Calculated properties

formula, case, method, remark, "log k (base 10, s⁻¹), 400 °C", "log k (base 10, s⁻¹), 600 °C", "log k (base 10, s⁻¹), 800 °C", "log k (base 10, s⁻¹), 1000 °C"
"H-covered Si(001)-2×1, strained by +3.0% in its plane", "reaction Ge (second layer) + Si (top layer) → Ge (top layer) + Si (second layer) (direct exchange between the top two layers; the two bonded atoms swap places directly, with no adatom or vacancy to help), 2.51 nm² cell", transition-state theory on rev-vdW-DF2//r²SCAN+rVV10, not checked against measurements, -9.4, -4.0, -0.6, 1.8